Computed values

According to r2SCAN on HSE06 geometries, silicon-site lead (PbSi) in low quartz (SiO2) (charge +1, spin 1/2, about C1 symmetry, nucleus: Pb with 4 O at 1.97 to 2.21 Å, part of the defect, 2.21 Å from the atom with the most spin) (remark: HSE06, which gave the structure, may spread the hole too far; the isotropic part lacks core polarization) has an isotropic ²⁰⁷Pb hyperfine coupling a of -107 MHz and an axial ²⁰⁷Pb hyperfine coupling b (A∥ = a + 2b) of -13.2 MHz.